[r2SCAN] hexagonal Sc5Si3 (No. 193), Mo-on-Sc substitution (15-fold site), 1 out of 20: density of states within about 0.4 eV of the Fermi energy = 0.604 states/eV per atom
[HSE12s] cubic W3Ge (No. 223), neutral missing W atom, 32-atom supercell: density of states within about 0.4 eV of the Fermi energy = 0.378 states/eV per atom
[rev-vdW-DF2] tetragonal TiZr2Ge2 (No. 127), neutral missing Zr atom, 30-atom supercell: density of states within about 0.4 eV of the Fermi energy = 0.870 states/eV per atom
[r²SCAN+D3(BJ)] monoclinic ordered NbPtS3Te0.5Se0.5 (No. 8): density of states within about 0.4 eV of the Fermi energy = 0.365 states/eV per atom, G_VRH = 30.90 GPa, Hill Young's modulus E_H = 77.06 GPa, mixing energy relative to NbPtS3Se and NbPtS3Te in the Pm structure = -6.631 meV/atom, Poisson's ratio (Hill) = 0.247, longitudinal sound velocity v_l (polycrystalline) = 3.709 km s⁻¹
[PBEsol] orthorhombic VMnSb2O8 (No. 65): density of states within about 0.4 eV of the Fermi energy = 0.376 states/eV per atom, DOS spin polarization near E_F = 75.87 %, G_VRH = 83.88 GPa, Hill Young's modulus E_H = 219.5 GPa, largest local magnetic moment (spin contribution) = 3.610 Bohr magnetons, Poisson's ratio (Hill) = 0.308
[r²SCAN+rVV10] Nb2MnSi2 (P4/mbm) (remark: not the ground state): density of states within about 0.4 eV of the Fermi energy = 0.418 states/eV per atom, DOS spin polarization near E_F = 29.35 %, largest local magnetic moment (spin contribution) = 3.456 Bohr magnetons
[AM05] Ag5CuSn2 (Fmm2): density of states within about 0.4 eV of the Fermi energy = 0.273 states/eV per atom
[PBEsol] CaPdCuGa (R3m), neutral Pd vacancy, 32-atom cell: density of states within about 0.4 eV of the Fermi energy = 0.455 states/eV per atom